Calculated properties

With SCAN, we obtain for silicon incorporated on the aluminum sublattice in Pt2CuAl (space group P4/mmm, #123) (x_Si = 25%) a mean density of states in a window of roughly ±0.4 eV centred on EF of 0.219 states/eV per atom.

Calculations on copper incorporated on the platinum sublattice (13-fold site) in Pt2PdGe (space group Fmmm, #69) (1 of 16 replaced) with HISS yield a mean density of states in a window of roughly ±0.4 eV centred on EF of 0.197 states/eV per atom.

Calculations on a neutral copper antisite on the iridium site (site 2 of 2) in Ti2Ir2CoCuAl2 (space group P-4m2, #115) (32 atoms/cell) with DFT (r2SCAN) yield a mean density of states in a window of roughly ±0.4 eV centred on EF of 0.439 states/eV per atom, a spin polarisation in the vicinity of the Fermi level of 29.83 %, a M_tot per cell of 6.018 μ_B and a largest atomic spin magnetic moment of 1.523 μ_B.

With DFT (LDA), we obtain for a neutral S vacancy in Ti7As2S2 (space group Imm2) (33-atom cell) a mean density of states in a window of roughly ±0.4 eV centred on EF of 0.814 states/eV per atom.

With LAK, we obtain for RuPdSi4 (space group R-3m) a mean density of states in a window of roughly ±0.4 eV centred on EF of 0.352 states/eV per atom.

Calculations on TaMo4S10 (space group Cm, #8) with r²SCAN+SOC yield a mean density of states in a window of roughly ±0.4 eV centred on EF of 0.205 states/eV per atom.

With r²SCAN+SOC, we obtain for zirconium incorporated on the cobalt sublattice in C15 NbCo2 (x_Zr = 6.25%) a mean density of states in a window of roughly ±0.4 eV centred on EF of 1.374 states/eV per atom.

Calculations on tungsten incorporated on the hafnium sublattice in Sc3HfPd4 (space group R-3m, #166) (1 of 4 replaced) with OFR2 yield a mean density of states in a window of roughly ±0.4 eV centred on EF of 0.770 states/eV per atom.

Calculations on Cd substituting for Au in Pt3Au2 (space group P-3m1) (1 in 14) with DFT (r2SCAN) yield a mean density of states in a window of roughly ±0.4 eV centred on EF of 0.846 states/eV per atom.

With DFT (r2SCAN), we obtain for AgPdAu2Sn16 (space group P2, #3) a mean density of states in a window of roughly ±0.4 eV centred on EF of 0.389 states/eV per atom and a mixing energy relative to PdAuSn8 and AgAuSn8 in the P2/c structure of 0.758 meV/atom.

Calculations on Co6HfZr2Si6 (space group I4/mmm, #139) with LDA+SOC yield a mean density of states in a window of roughly ±0.4 eV centred on EF of 0.594 states/eV per atom.

Calculations on sulfur incorporated on the selenium sublattice (5-fold site) in CaY6Se8 (space group Fm-3m, #225) (x_S = 6.25%) with hybrid DFT (HSE06) (remark: doubtful) yield a mean density of states in a window of roughly ±0.4 eV centred on EF of 0.281 states/eV per atom.

Calculations on barium incorporated on the calcium sublattice in CaCu3S3 (space group R-3, #148) (1 of 8 replaced) with DFT (LDA) yield a mean density of states in a window of roughly ±0.4 eV centred on EF of 0.617 states/eV per atom.

Calculations on a neutral Ru vacancy (next to 9 Al, 1 Ni and 4 Ru) in Ru2NiAgAl6 (space group Amm2) (30-atom cell) with DFT (r2SCAN) yield a mean density of states in a window of roughly ±0.4 eV centred on EF of 0.256 states/eV per atom.

With hybrid DFT (HSE06), we obtain for IrBiO4 (space group P-1, #2) a mean density of states in a window of roughly ±0.4 eV centred on EF of 0.298 states/eV per atom.

With r²SCAN-L, we obtain for Au2Ag5Al (space group Pbam, #55) a mean density of states in a window of roughly ±0.4 eV centred on EF of 0.283 states/eV per atom.

Calculations on BaSr2AlO (space group Pmmm) with r²SCAN+rVV10 yield a mean density of states in a window of roughly ±0.4 eV centred on EF of 0.660 states/eV per atom.

Calculations on ScInTe2 (space group R3m, #160) with hybrid DFT (HSE06) yield a mean density of states in a window of roughly ±0.4 eV centred on EF of 0.157 states/eV per atom.

With r²SCAN+D3(BJ), we obtain for Ba2Ga3Al4Ge (space group P-4m2) (remark: doubtful) a mean density of states in a window of roughly ±0.4 eV centred on EF of 0.195 states/eV per atom.

With r²SCAN+rVV10+SOC, we obtain for Ta3In (space group P4/mmm, #123) a mean density of states in a window of roughly ±0.4 eV centred on EF of 0.561 states/eV per atom.

Calculations on AlB2-type molybdenum diboride with WC yield a mean density of states in a window of roughly ±0.4 eV centred on EF of 0.488 states/eV per atom.

Calculations on antimony incorporated on the niobium sublattice in A15 niobium-germanium (space group Pm-3n, #223) (1 of 24 replaced) with DFT (r2SCAN) yield a mean density of states in a window of roughly ±0.4 eV centred on EF of 0.785 states/eV per atom.

Calculations on HfSc8Ge3N3 (space group P1, #1) (dopants on nearby sites) with DFT (r2SCAN) yield a mean density of states in a window of roughly ±0.4 eV centred on EF of 0.583 states/eV per atom.

Calculations on Cr3W (space group C2/m) with DFT (LDA) yield a mean density of states in a window of roughly ±0.4 eV centred on EF of 0.795 states/eV per atom.

Calculations on iridium incorporated on the titanium sublattice in CdI2-type titanium ditelluride (1 of 9 replaced) with rVV10 yield a mean density of states in a window of roughly ±0.4 eV centred on EF of 0.501 states/eV per atom.

With DFT (r2SCAN), we obtain for Ca6VO8 (space group I4/mmm, #139) (remark: doubtful: the average over energy may be far from the value at the Fermi level itself, and can even change the other way) a mean density of states in a window of roughly ±0.4 eV centred on EF of 0.270 states/eV per atom.

With hybrid DFT (HSE06), we obtain for a neutral magnesium antisite on the gold site (site 1 of 4) in Mg2MnAu9 (space group P4/mmm, #123) (24 atoms/cell) (remark: doubtful) a mean density of states in a window of roughly ±0.4 eV centred on EF of 0.233 states/eV per atom.

Calculations on a neutral iron vacancy in FeBiO4 (space group Cmmm, #65) (24 atoms/cell) with DFT (r2SCAN) yield a mean density of states in a window of roughly ±0.4 eV centred on EF of 0.133 states/eV per atom, a spin polarisation in the vicinity of the Fermi level of 23.41 %, a M_tot per cell of 11.51 μ_B and a largest atomic spin magnetic moment of 3.994 μ_B.

Calculations on antimony incorporated on the palladium sublattice (site 2 of 2) in TiAl3-type Pd3In (space group I4/mmm, #139) (x_Sb = 16.7%) with AM05 yield a mean density of states in a window of roughly ±0.4 eV centred on EF of 0.407 states/eV per atom.

With DFT-PBEsol, we obtain for Y substituting for La (3-fold site) in La5Pt2Sn (space group Fmmm) (1 in 20) a mean density of states in a window of roughly ±0.4 eV centred on EF of 1.066 states/eV per atom.

With rVV10, we obtain for phosphorus incorporated on the selenium sublattice (site 3 of 4) in TaMo3S4Se4 (space group P1, #1) (1 of 8 replaced) a mean density of states in a window of roughly ±0.4 eV centred on EF of 0.456 states/eV per atom.

Calculations on Zr2Rh3Si (space group R-3m, #166) with DFT-PBEsol yield a mean density of states in a window of roughly ±0.4 eV centred on EF of 0.706 states/eV per atom.